Computed values

| formula | space group | theory | remark | bulk modulus divided by modulus of rigidity | speed of sound (longitudinal) [km/s] | sound velocity vT (shear mode) [km/s] | average speed of sound [km/s] | T_Debye [K] | minimum phonon thermal conductivity [W/mK] |
|---|---|---|---|---|---|---|---|---|---|
| B₁₂C₂Sc | No. 74 | r2SCAN | metallic, and in good metals electrons carry most of the heat | 0.99 | 13.8 | 9.04 | 9.91 | 1521 | 4.7 |
| AlH₃ | No. 167 | r2SCAN | - | 0.78 | 8.33 | 5.73 | 6.24 | 916 | 2.7 |
| Nb₂S₆Ta | No. 12 | r²SCAN+rVV10 | metallic, and in good metals electrons carry most of the heat | 1.75 | 3.95 | 2.25 | 2.50 | 274 | 0.64 |
| Co₂CuGe₂ | No. 51 | r2SCAN | metallic, and in good metals electrons carry most of the heat | 1.91 | 5.87 | 3.26 | 3.63 | 464 | 1.3 |
| O₇STe₂ | No. 31 | r²SCAN+rVV10 | - | 1.83 | 4.01 | 2.26 | 2.51 | 312 | 0.83 |
| HfMg₂Ti | No. 160 | r2SCAN | metallic, and in good metals electrons carry most of the heat | 1.65 | 4.76 | 2.75 | 3.06 | 329 | 0.75 |
| CaCu2F6 | C2/m | r2SCAN | - | 2.81 | 4.62 | 2.27 | 2.55 | 319 | 0.90 |
| FeRh4Zn2In | P4/mmm | r2SCAN | metallic, and in good metals electrons carry most of the heat | 2.29 | 5.40 | 2.84 | 3.18 | 391 | 1.1 |
| AsInLa | No. 129 | r²SCAN+rVV10 | metallic, and in good metals electrons carry most of the heat | 2.08 | 3.97 | 2.15 | 2.40 | 234 | 0.50 |
| La₁₁O₂₄Y₅ | No. 5 | r2SCAN | - | 2.65 | 5.75 | 2.88 | 3.23 | 372 | 0.96 |
| GeSc₆Te₅ | No. 12 | r2SCAN | metallic, and in good metals electrons carry most of the heat | 1.72 | 4.60 | 2.63 | 2.92 | 298 | 0.64 |
| AlGa₅La₂ | No. 38 | r2SCAN | metallic, and in good metals electrons carry most of the heat | 1.55 | 4.54 | 2.67 | 2.96 | 316 | 0.71 |